According to r2SCAN+U, Na$_2$Cu(NO$_3$)$_4$ in P2$_1$/c has a μ_0M_s of 0.048 T. At the r2SCAN+U level, NaGdCoWO$_6$ in P2$_1$ shows a separation of the two highest valence bands in the VBM spin channel of 0.00 eV. According to r2SCAN, Mg$_2$NiGa$_8$ in P4/mmm has an elastic constant C$_{11}$ of 113 GPa, an elastic constant C$_{12}$ of 42.5 GPa, an elastic constant C$_{13}$ of 55.8 GPa, an elastic constant C$_{33}$ of 99.2 GPa, an elastic constant C$_{44}$ of 18.4 GPa and an elastic constant C$_{66}$ of 15.8 GPa. At the HSE06 level, Rb$_3$K$_3$Te$_2$S$_4$ in P$\bar{6}$2m shows a calculated bandgap of 1.20 eV. According to r2SCAN+rVV10, C40H32N2O2 in C2 has an effective mass of electrons at an angle of 4° to the crystallographic a axis of 4.8 mₑ, an effective electron mass in the b direction of 8.6 mₑ and an electron effective mass in a direction tilted 4 degrees from the perpendicular to the ab plane of 30 mₑ. According to r2SCAN, epsilon-AuSn$_2$ has a real part ε$_1$ of the complex permittivity for 633 nm light of -13 and an optical dielectric constant (imaginary part, 633 nm) of 37. At the r2SCAN level, LaIrSn$_2$ in Immm shows a Fermi-level density of states g(E$_F$) in the presence of SOC of 0.40 per eV per atom. At the r2SCAN+rVV10 level, C10H6F3N in P212121 shows a F 2p orbital occupancy per atom of 5.1 and a VBM-referenced center of mass of the occupied F 2p partial DOS of -5.87 eV.